Calculated properties

r2SCAN+rVV10 with HSE06 band edges predicts that hexagonal VP(10-10) on a cubic antiperovskite K3AuO(110) substrate (remark: this method failed a lab check: a barrier's change between two metals on one substrate) has an electron barrier of 0.882 eV and a hole barrier of 0.525 eV.